[r2SCAN with spin-orbit coupling] Ba2Ag2PbBi2Te4 [P-3m1]: band gap by r2SCAN with spin-orbit coupling = 0.29 eV
[r2SCAN with spin-orbit coupling] orthorhombic SbAs (antimony arsenide) [Pbam]: band gap by r2SCAN with spin-orbit coupling = 0.00 eV